At the r²SCAN+rVV10, harmonic level, RuSb2Te (P21/c) (element: Sb) shows a 1D u_rms(Sb) at 298 K (r2SCAN+rVV10) of 0.072 Å.
At the r²SCAN+rVV10, harmonic level, RuRhSb2 (Pmn21) (element: Sb) shows a 1D u_rms(Sb) at 298 K (r2SCAN+rVV10) of 0.063 Å.